Task: estimate the r2SCAN result for orthorhombic perovskite yttrium scandate.
Answer: electron-phonon contribution to the band gap temperature coefficient at 300 K (fixed lattice) -0.68 meV/K, electron-phonon zero-point renormalization of the band gap (fixed lattice) -574 meV and electron-phonon renormalization of the band gap at 300 K (fixed lattice) -678 meV

Task: estimate the r2SCAN result for In3GaN4 (space group Cm).
Answer: electron-phonon contribution to the band gap temperature coefficient at 300 K (fixed lattice) -0.19 meV/K, electron-phonon zero-point renormalization of the band gap (fixed lattice) -88 meV and electron-phonon renormalization of the band gap at 300 K (fixed lattice) -123 meV

Task: estimate the r2SCAN result for huntite-type YAB.
Answer: electron-phonon contribution to the band gap temperature coefficient at 300 K (fixed lattice) -0.56 meV/K, electron-phonon zero-point renormalization of the band gap (fixed lattice) -1152 meV and electron-phonon renormalization of the band gap at 300 K (fixed lattice) -1250 meV

Q: What does r2SCAN give for Al7InN8 (space group Cm, #8)?
A: The dE_g/dT due to thermal expansion at 300 K is -0.07 meV/K, the lattice expansion contribution to the zero-point renormalization of the band gap is -57 meV and the lattice-expansion term of the band-gap renormalisation at 300 K is -65 meV.

Task: estimate the r2SCAN result for BaCu2O2 (space group I41/amd, #141).
Answer: electron-phonon contribution to the band gap temperature coefficient at 300 K (fixed lattice) -0.20 meV/K, electron-phonon zero-point renormalization of the band gap (fixed lattice) -116 meV and electron-phonon renormalization of the band gap at 300 K (fixed lattice) -151 meV

Task: estimate the r2SCAN result for cristobalite-type boron phosphate.
Answer: electron-phonon contribution to the band gap temperature coefficient at 300 K (fixed lattice) -0.85 meV/K, electron-phonon zero-point renormalization of the band gap (fixed lattice) -994 meV and electron-phonon renormalization of the band gap at 300 K (fixed lattice) -1124 meV

Q: What does r2SCAN give for B1 yttrium nitride?
A: The temperature coefficient of the band gap at 300 K is 0.26 meV/K, the zero-point motion correction to the bandgap is -43 meV, the ΔE_g at 300 K relative to the static-lattice gap is 14 meV, the band gap shift ΔE_g at 300 K relative to 0 K is 57 meV and the isotropic average of the electronic dielectric tensor is 9.60.

Q: What does r2SCAN give for lanthanum vanadate (LaVO4) (space group P4/nbm, #125)?
A: The temperature coefficient of the band gap at 300 K is -0.85 meV/K, the zero-point motion correction to the bandgap is -498 meV, the ΔE_g at 300 K relative to the static-lattice gap is -643 meV, the band gap shift ΔE_g at 300 K relative to 0 K is -145 meV and the isotropic average of the electronic dielectric tensor is 4.60.